Computed values

S segregated at the Σ9 (114)[1-10] symmetric tilt grain boundary in bcc Mo, substituting on the most compressed Mo site, one solute atom per 0.84 nm² / r²SCAN (remark: this method missed its lab check) / segregation energy from a substitutional site in bulk Mo (negative if bound): -2.47 eV
Cl at the coincidence interface of Mo(001) with TiN(001), substituting on the most compressed Mo site, one solute atom per 0.79 nm², matched at 8:9 surface cells, rotated by 45°, TiN strained by -0.7% and -0.7% / r²SCAN (remark: not checked against measurements; an idealized interface, with no sites tried inside the TiN) / segregation energy from a substitutional site in bulk Mo (negative if bound): -2.48 eV